Calculated properties

rev-vdW-DF2 gives the band of the bend of SiH bonded to Ge and two Si (2 modes per cell) at the reacting site after the step SiH3CH3(g) → SiH2CH3* + H* (at two bonded surface atoms (bare Ge and bare Ge)) on otherwise H-terminated Si(110) (1.3 nm² cell) (remark: the product may have lower forms) an intensity-weighted average harmonic wavenumber of 612 cm-1.
DFT-PBEsol predicts that the band of the antisymmetric deformation of CH3 bonded to C (12 modes per cell) at the reacting site after the step O-H* + Hf(OiPr)4 → O-Hf(OiPr)3* + iPrOH on α-cristobalite SiO2(101) with 4.9 single silanols per nm² (1.6 nm² cell) (remark: such values missed their lab check in r2SCAN+rVV10; another conformer than in r2SCAN+rVV10; the product may have lower forms) has an intensity-weighted average harmonic wavenumber of 1419 cm-1.
DFT (r2SCAN) predicts that B on Si's site next to Sc on Si's site in 4H-SiC (space group P63mc) (4H polytype, charge 0, C1 symmetry, local vibrational mode: the 3rd highest of 3, mostly of atoms other than the defect's B, in a phonon gap) (remark: its lab check passed, but had no case like this) has a harmonic wavenumber ν̃ of 670 cm-1, an ω_harm (defect B: ¹¹B → ¹⁰B) of 671 cm-1 and an ω_harm (one ¹²C → ¹³C, 1.84 Å from defect B) of 659 cm-1.
rev-vdW-DF2 gives the band of the torsion of OH bonded to Hf (mixed with the motion of the slab's own bonds; one mode per cell) at the reacting site before the step O-H* + SiCl4 → O-SiCl3* + HCl on hydroxylated monoclinic HfO2(-111) with terminal and bridging OH densities of 2.3 and 2.3 nm⁻² respectively (1.3 nm² cell) (remark: such values missed their lab check in r2SCAN+rVV10; less sure, as it couples to atoms that were held) a band position (harmonic approximation) of 544 cm-1.
r2SCAN+rVV10 predicts that the band of the rock of CH3 bonded to Si (the higher in wavenumber of 2 such; 3 modes per cell) at the reacting site after the step O-H* + SiMe3(NMe2) → O-SiMe3* + HNMe2 on OH-terminated monoclinic ZrO2(-111) (4.5 bridging OH nm⁻²) (1.3 nm² cell) (remark: such values missed their lab check in r2SCAN+rVV10; the product may have lower forms) has an intensity-weighted average harmonic wavenumber of 855 cm-1 and a ν̃_harm with H replaced by ²H of 736 cm-1.
DFT-PBEsol gives the band of the C-H stretch of CH2 bonded to two C (the 2nd highest in wavenumber of 3 such; one mode per cell) at the reacting site after the step Ru(EtCp)2 → C14H17Ru* + H* (Ru(EtCp)2 dissociates at a C-H bond of an ethyl's CH3) on Ir(111), with a quarter layer of O in fcc hollows (2×2) (1.0 nm² cell) (remark: such values missed their lab check in r2SCAN+rVV10; the product may have lower forms) a band position (harmonic approximation) of 2652 cm-1.
rev-vdW-DF2 gives the band of the wag of NH2 bonded to Hf and Si (the 3rd highest in wavenumber of 4 such; one mode per cell) at the reacting site after the step N-H* + HfI4 → N-HfI3* + HI on β-Si3N4(0001) covered with NH2 (6.0 nm⁻²) and NH (6.0 nm⁻²) (1.5 nm² cell) (remark: such values missed their lab check in r2SCAN+rVV10; the product may have lower forms) a band position (harmonic approximation) of 898 cm-1.
r2SCAN+rVV10 gives the band of the wag of NH2 bonded to two Mo (mixed with the twist of NH2 bonded to two Mo; the lower in wavenumber of 2 such; one mode per cell) at the reacting site after the step N2H4 → NH2* + NH2* (N2H4 dissociates at its N-N bond) on adsorbate-free Mo(110) (1.1 nm² cell) (remark: such values missed their lab check in r2SCAN+rVV10; the product may have lower forms) a band position (harmonic approximation) of 677 cm-1 and a ν̃_harm with H replaced by ²H of 517 cm-1.
DFT-PBEsol predicts that the band of the antisymmetric Mo-Cl stretch of Cl bonded to Mo and W (one mode per cell) at the reacting site after the step MoCl5 → MoCl4* + Cl* on bare W(110) (1.1 nm² cell) (remark: such values missed their lab check in r2SCAN+rVV10; the product may have lower forms) has a band position (harmonic approximation) of 312 cm-1.
r2SCAN+rVV10 predicts that a gain peak (mostly the antisymmetric C-H stretch of CH3 bonded to N; the 4th highest in wavenumber of 4 such) in the infrared difference spectrum (after less before, reacting groups only, field normal to the surface, 20 cm-1 line width) of the step Hf(NMe2)4 → Hf(NMe2)3* + NMe2* on clean AlN(10-10) (0.9 nm² cell) (remark: the product may have lower forms) has a band position (harmonic approximation) of 2963 cm-1.
r2SCAN+rVV10 gives the band of the umbrella of CH3 bonded to Al and Ru (one mode per cell) at the reacting site after the step AlMe3 → AlMe2* + Me* on adsorbate-free Ru(0001) (1.0 nm² cell) (remark: such values missed their lab check in r2SCAN+rVV10; the product may have lower forms) a band position (harmonic approximation) of 1203 cm-1 and a ν̃_harm with H replaced by ²H of 905 cm-1.
DFT (r2SCAN) predicts that Al-site C paired with O-site F (C_Al–F_O) in α-Al2O3 (space group R-3c, #167) (charge +3, C1 symmetry, local vibrational mode: the highest of 3) (remark: its lab check passed, but had no case like this) has a harmonic wavenumber ν̃ of 1402 cm-1 and a vibrational frequency in the harmonic approximation with the defect's C labelled as ¹³C rather than ¹²C of 1361 cm-1.
rev-vdW-DF2 gives the band of the umbrella of CH3 bonded to N (mixed with the antisymmetric deformation of CH3 bonded to N; 2 modes per cell) at the reacting site after the step SiMe3(NMe2) → SiMe3* + NMe2* on bare hexagonal La2O3(0001) (1.2 nm² cell) (remark: such values missed their lab check in r2SCAN+rVV10; the product may have lower forms) an intensity-weighted average harmonic wavenumber of 1383 cm-1.
RPBE at r2SCAN's lattice predicts that an Al-site vacancy paired with interstitial H (V_Al–H_i) in zinc blende AlAs (charge 0, C3v symmetry, local vibrational mode: the highest of 2, mainly a stretch of As-H) (remark: the ground state's spin is unsure) has a harmonic frequency calculated in the 64-atom host supercell with one k-point of 2092 cm-1.
PBEsol at r2SCAN's lattice gives Si-site P paired with Si-site P (P_Si–P_Si) in sinoite (Si2N2O) (charge -2, C1 symmetry, local vibrational mode: the highest of 2, mainly a stretch of N-P) (remark: its lab check passed, but had no case like this) a harmonic wavenumber ν̃ of 1291 cm-1.
PBEsol at r2SCAN's lattice gives Al on Y's site next to Hf on Y's site in cubic Y2O3 (space group Ia-3) (charge -1, C1 symmetry, local vibrational mode: the 2nd highest of 2 found about its light atoms, mainly a stretch of O-Al) (remark: its lab check passed, but had no case like this) a harmonic wavenumber ν̃ of 641 cm-1.
DFT (r2SCAN) gives substitutional C paired with interstitial F (C_Ge–F_i) in diamond-cubic Ge (space group Fd-3m, #227) (at the measured lattice, charge -1, C2v symmetry, local vibrational mode: the highest of 3) (remark: the cell may be too small) a harmonic wavenumber ν̃ of 555 cm-1, a harmonic frequency calculated in the 64-atom host supercell with one k-point of 558 cm-1 and a vibrational frequency in the harmonic approximation with the defect's C labelled as ¹³C rather than ¹²C of 535 cm-1.
DFT-PBEsol gives the band of the bend of OH bonded to Ga and In (mixed with the bend of OH bonded to two Zn; the lower in wavenumber of 2 such; one mode per cell) at the reacting site before the step O-SiH3* + H2O → O-SiH2(OH)* + H2 (earlier: SiH3(NiPr2) binds at O-H and loses NiPr2 as HNiPr2) on amorphous InGaZnO4 with 6.9 OH/nm² (1.2 nm² cell) (remark: such values missed their lab check in r2SCAN+rVV10; one small patch, and a learned potential made the glass) a band position (harmonic approximation) of 813 cm-1.
HSE06 at r2SCAN's lattice gives O-site S (S_O) in wurtzite ZnO (space group P6_3mc, #186) (charge 0, C3v symmetry, local vibrational mode: the 2nd highest of 2, mainly a stretch of Zn-S, in a phonon gap) (remark: its lab check passed, but had no case like this) a harmonic wavenumber ν̃ of 356 cm-1.
DFT (r2SCAN) predicts that Te-site Cl paired with a Zn-site vacancy (Cl_Te–V_Zn) in sphalerite ZnTe (charge -1, C3v symmetry, local vibrational mode: the only one, mostly of atoms other than the defect's Cl, in a phonon gap) (remark: its lab check passed, but had no case like this) has a harmonic wavenumber ν̃ of 149 cm-1, a harmonic frequency calculated in the 64-atom host supercell with one k-point of 150 cm-1 and a harmonic frequency for ³⁷Cl substituted for ³⁵Cl on the defect Cl of 149 cm-1.
rev-vdW-DF2 predicts that the band of the antisymmetric Rh-C stretch of C bonded to O and three Rh (mixed with the skeletal bend at C bonded to O and three Rh; one mode per cell) at the reacting site after the step Ni(CO)4 → Ni(CO)3* + CO* on adsorbate-free Rh(111) (1.0 nm² cell) (remark: such values missed their lab check in r2SCAN+rVV10; the product may have lower forms) has a band position (harmonic approximation) of 303 cm-1.
DFT-PBEsol predicts that the band of the bend of CH bonded to two C (mixed with the bend of CH bonded to two C and two Co; the highest in wavenumber of 3 such; one mode per cell) at the reacting site after the step aniline → NHPh* + H* (aniline dissociates at a bond to H) on adsorbate-free Co(0001) (0.8 nm² cell) (remark: such values missed their lab check in r2SCAN+rVV10; the product may have lower forms) has a band position (harmonic approximation) of 945 cm-1.